Simulation summary

## atomic I adsorbed on Al-terminated θ-CuAl2(001)
rev-vdW-DF2 results
remark: this method missed its lab check
adsorption energy (negative if bound): -2.84 eV
formation energy (against HI(g) and H2(g)): -1.72 eV

## amorphous oxide with a metal composition of In:Ga:Zn = 1:2:1, O atom (bonded to 1 In and 2 Ga at 1.81 to 2.38 Å), pristine, quenched model 3
LAK on r2SCAN geometries results
remark: such values missed their lab check; a learned potential made the glass
quadrupole coupling C_Q of ¹⁷O: 5.47 MHz

## the gas-phase dissociation AlCl2(NSi2H6)⁺ → AlCl2 + NSi2H6⁺ (rearranged)
ωB97M-V//ωB97X-D3(BJ) results
remark: not checked against measurements
dissociation energy at 0 K: 1.12 eV

## reactant complex of the gas-phase reaction Hf(N(CH3)2)3Cp + C6H5OH → Hf(OC6H5)(N(CH3)2)2Cp + HN(CH3)2, singlet; second reactant: a molecular model of a phenolic hydroxyl; surface modeled: an oxidised carbon mask, or a resist
ωB97X-D3(BJ) results
H-N distance (bond that the reaction forms): 1.86 Å
H-N Mayer bond order (bond that the reaction forms): 0.07

## surface reaction CHNH2_ads → CHNH_ads + H_ads on single-crystal Mo(321)
harmonic transition-state theory on r2SCAN+rVV10//rev-vdW-DF2 results
remark: the same calculation in rev-vdW-DF2 missed its lab check on barriers
log10 of the forward rate constant in s⁻¹ (200 °C): 6.1
log10 of the forward rate constant in s⁻¹ (300 °C): 7.3
log10 of the forward rate constant in s⁻¹ (400 °C): 8.1
log10 of the backward rate constant in s⁻¹ (300 °C, per site at unit coverages): -4.9

## hydroxylated monoclinic ZrO2(-111), with 4.5 bridging OH per nm², reaction C5H7O2* + H* → Hacac at a full inhibitor layer of acetylacetone (enol) (bound by Hacac + OH* → C5H7O2* + H2O; 3.0 per nm²), 1.33 nm² cell
optB88-vdW//r2SCAN+rVV10 results
remark: r2SCAN+rVV10 missed its lab check on layers' densities and losses
reaction energy (to the separated products): 2.29 eV

## amorphous oxide with a metal composition of In:Ga:Zn = 3:2:1, O atom (neighbours Zn at 1.95 Å (which has 5 O), In at 2.02 Å (5 O), In at 2.34 Å (6 O); 1.89 Å from the defect) at an O vacancy (charge +2; the missing O was bonded to 3 In and 1 Ga; nearest metals In at 2.1 Å, In at 2.5 Å, In at 2.5 Å, Ga at 2.8 Å and Ga at 3.7 Å)
HSE06 on r2SCAN geometries results
remark: such values missed their lab check; a learned potential made the glass
quadrupole coupling C_Q of ¹⁷O: 5.70 MHz
field-gradient asymmetry η: 0.21

## isolated Ru adatom on O-terminated TiN(111) (a full O monolayer in place of the next N layer), unreacted with the surface
RPBE results
remark: the same calculation in r2SCAN+rVV10 missed its lab check; an idealized termination
binding energy against the free atom (positive if bound): 2.11 eV

## an antiparallel bilayer of SnSe2 on HfSe2 in AbC BaC stacking, sites lettered from the bottom, anions in capitals, strained to a common lattice
optB86b-vdW results
remark: not checked against measurements
valence band maximum relative to the vacuum above: -5.818 eV
conduction band minimum relative to the vacuum above: -5.357 eV

## wurtzite AlN with 16.7% Zn and 16.7% Ti on the cation sublattice, (0001) layer biaxially strained by +2%, one Al32Zn8Ti8N48 quasirandom cell, no configurational averaging
LDA results
remark: not checked against measurements
longitudinal sound speed along c at open circuit: 8.37 km/s

## monoclinic indium aluminum nitride (InAl7N8) [Cm, #8], lanthanum substitutional on indium (La_In), chemically ordered alloy
r²SCAN results
Bader charge of the La atom (defect charge 0): 1.78 e

## gaseous PdBr, name: palladium monobromide
ωB97M-V without VV10//ωB97X-D3(BJ) results
dipole moment: 5.02 D